With r2SCAN+U, we obtain for Sr2CrO3Cl (space group P4/nmm, no. 129) a ΔHf of -2.84 eV atom⁻¹. Calculations on cubic perovskite barium metatitanate with r2SCAN with the gap of HSE06, with independent particles yield an extinction coefficient κ of the film at a wavelength of 248 nm of 1.04 and a film RI at 248 nm of 2.93. With r²SCAN, we obtain for Sc8N5 (space group R-3m, no. 166) a G of 91 GPa and an E of 224 GPa. With r2SCAN+rVV10, we obtain for Cs2PtF6 (caesium hexafluoroplatinate(IV)) (space group P-3m1, no. 164) a ΔHf of -2.44 eV atom⁻¹. Calculations on Ru3Ge7 (space group Im-3m) with PBEsol yield an atomic volume of 16.1 Å^3/atom. With r²SCAN, we obtain for the (100) surface of MgRhP (space group P213) (remark: perhaps lowered by a distortion) a specific surface energy of 0.85 J/m2. Calculations on Lu2CoGa8 (space group P4/mmm, no. 123) with r²SCAN yield a density of 8.61 g/cc, a signed distance to the hull of all other phases (positive above) of -2 meV per atom, a cohesion energy of 3.74 eV atom⁻¹ and an electronic density of states at the Fermi level N(EF) of 0.35 per eV per atom. Calculations on the (2 1 1) face of Rb2HgSnTe4 (space group I-42m, no. 121) with r2SCAN+rVV10 yield a specific surface energy of 0.35 J/m2. With r²SCAN, we obtain for the (311) surface of SrSn(PO4)2 (space group C2/c) a specific surface energy of 0.81 J/m2. Calculations on Zn3TeS2 (space group Fdd2, no. 43) with AMSET without the carriers' screening of phonons (r2SCAN's bands fitted to HSE06's, with spin-orbit coupling) yield an n-type carrier mobility at 600 K computed with AMSET of 110 cm²/(V s), a (S²σ)_max (n-type, T = 600 K, AMSET) of 4.2 μW/(cm K²), a Seebeck coefficient calculated with AMSET at 600 K and an electron concentration of 10¹⁹ cm⁻³ of -178 μV K⁻¹, a peak dimensionless figure of merit for electron carriers at 600 K with an assumed phonon thermal conductivity κph of 0.21, a μe (AMSET, 600 K, second-best axis) of 109 cm²/(V s) and an intrinsic electron–polar-phonon scattering rate at 600 K of 79.6 per ps. With HSE06+D3, we obtain for Ti(NO3)4 (titanium tetranitrate) (space group P21/c, no. 14) a calculated minimum vertical gap between the valence and conduction bands of 4.80 eV, a density of 2.18 g/cc and a signed distance to the hull of all other phases (positive above) of -41 meV per atom. Measurements on Ti(NO3)4 (P21/c) find a density of 2.16 g/cm³. With r²SCAN, we obtain for YCu3O4 (space group Pm-3n) a G of 53 GPa and an E of 145 GPa. Calculations on Sr3Ag2O5 (space group I-4m2, no. 119) with HSE06 yield a density of 5.58 g/cc and a signed distance to the hull of all other phases (positive above) of 125 meV per atom. With r²SCAN, we obtain for PtSi3P2 (space group P1) a density of 5.51 g/cc, a signed distance to the hull of all other phases (positive above) of -61 meV per atom and a cohesion energy of 4.87 eV atom⁻¹. Calculations on half-Heusler TiPdSn (space group F-43m) with at 0 K, r2SCAN+rVV10 yield a largest clamped electro-optic coefficient of 1.23 pm/V, a maximum n³r (clamped) of 122.5 pm/V and a maximum clamped electro-optic figure of merit n³r/ε (ε along the field) of 4.55 pm/V. With MPB, on r2SCAN+rVV10 with the gap of HSE06, we obtain for ordered ZnTe0.25Se0.75 (space group I-42m, no. 121) a minimum wavelength for anomalous GVD in a waveguide of 784 nm. With r²SCAN, we obtain for the (1 0 0) face of Ti3SnO8 (space group Cmmm, no. 65) a valence band maximum below the vacuum level of 7.67 eV. Calculations on NaAuBi (space group F-43m, no. 216) with the Boltzmann equation for a metal (r2SCAN, scaled by Ziman's formula, with PBEsol's spin-orbit correction) yield a r2SCAN Ziman electron-phonon resistivity at 77 K, SOC-corrected where applicable of 6.73 μΩ-cm. With r²SCAN, we obtain for BaZnSb2 (space group I4/mmm) a density of 6.10 g/cc, a signed distance to the hull of all other phases (positive above) of 11 meV per atom, a cohesion energy of 2.89 eV atom⁻¹ and an electronic density of states at the Fermi level N(EF) of 0.129 per eV per atom. In experiments on it, the density is 6.12 g/cm³ (SrZnBi2 type, single crystal, X-ray density, X-ray diffraction). Calculations on Gd3InO6 (space group Ia-3, no. 206) with HSE06 yield a calculated band-gap energy of 3.64 eV. With HSE06, we obtain for NaInSnSe4 (space group I-4) a total magnetic moment per atom of 0.00 Bohr magnetons per atom. Calculations on MoO3 (molybdic anhydride) (space group Pbcn, no. 60) with HSE06 yield a total magnetic moment per atom of 0.00 Bohr magnetons per atom. With a fit to the RPA's screening (on r2SCAN's bands), we obtain for ordered Mg0.75Zn0.25O (space group Pm-3m, no. 221) an inverse screening length μ of 1.46 Å⁻¹. With Boltzmann equation in r2SCAN, we obtain for Ga2TeS2 (space group I41md, no. 109) an off-diagonal fraction κOD/κL at 300 K (BTE, r2SCAN) of 2.00 %, a ratio of maximum to minimum directional lattice thermal conductivity at 300 K from the Boltzmann transport equation with the r2SCAN functional of 1.02, a lattice contribution to the thermal conductivity along the least conducting axis at 300 K, calculated by solving the BTE with the r²SCAN functional of 4.28 W/m-K, a mean ratio of phonon line width to phonon frequency at 300 K (DFT-BTE, r2SCAN) of 1.10 % and a κl,avg (300 K, phonon BTE, r2SCAN) of 4.30 W/m-K.